DFT results

When Li2PbMgAsPO8 in P3, No. 143 is calculated with mBJ, the electron effective mass m* is 0.84 m_0. When Ba3HfTi2O9 in P4/mmm, No. 123 (P = 15 GPa) is calculated with WC, the electron effective mass m* is 0.58 m_0.